We ran HSE06 on neutral V_Nb in tetragonal MgNbPt2 intermetallic [P4/mmm, #123] (supercell of 32 atoms) and found that its DOS within ~0.4 eV of EF is 0.373 states/eV per atom.
We ran r2SCAN on BaMgAg2V2O8 [P-3] and found that its heat of formation is -2.35 eV atom⁻¹.